Calculated properties

formula & symmetry & system & method & remark & result \\
\hline
cubic perovskite KTaO$_{3}$ & - & ε$_{biax}$ = -1% in the (001) plane & PET-OMat-S (machine-learned potential) & - & E$_{strain}$ 3.834 meV atom⁻¹; mean in-plane stress σ$_{∥}$ (positive = tensile) -4.826 GPa \\
HfVO$_{4}$ & No. 109 & - & PET-OMat-S (machine-learned potential) & - & G$_{VRH}$ 97.99 GPa; Hill-averaged Young's modulus 254.4 GPa; C$_{11}$ 433.2 GPa; C$_{12}$ 35.44 GPa; C$_{13}$ 147.4 GPa; C$_{33}$ 365.9 GPa \\
Ti2NbAl5 & Pmm2 & - & DFT-r2SCAN & doubtful: it includes the strain energy of another functional's geometry & formation enthalpy -0.44 eV per atom \\
MnFe2Ge & Fm-3m & - & DFT-PBEsol & - & V/N 11.1 Å3/atom \\